Simulation summary

[DFT-PBEsol] half-Heusler TiPtGe (F-43m), -1.2% biaxial strain in the (110) plane: calculated band-gap energy = 0.82 eV